Computed values

Si, vanadium interstitial next to substitutional Au, charge +1, spin 1/2, about C2v symmetry, nucleus: Si with 3 Si at 2.33 to 2.36 Å and 1 Au at 2.40 Å, 4.65 Å from the atom with the most spin, mean of 2 alike by HSE06 (remark: the ground state is unsure; may be spin-contaminated; rough, as it's sensitive to the k-mesh; the isotropic part lacks core polarization) → isotropic HFCC of ²⁹Si 87.3 MHz, ²⁹Si dipolar hyperfine coupling T (A∥ = a_iso + 2T) 22.2 MHz
4H-CSi, Ti replacing Si next to Cl replacing C (Ti(Si)–Cl(C)), 4H polytype, charge 0, spin 1/2, on the quasi-cubic site of C and the quasi-cubic site of Si, about Cs symmetry, nucleus: Si with 4 C at 1.83 to 1.90 Å, 3.23 Å from the atom with the most spin, mean of 2 alike by r²SCAN on HSE06 geometries (remark: the ground state is unsure; the isotropic part lacks core polarization) → isotropic HFCC of ²⁹Si -14.2 MHz, ²⁹Si dipolar hyperfine coupling T (A∥ = a_iso + 2T) -1.04 MHz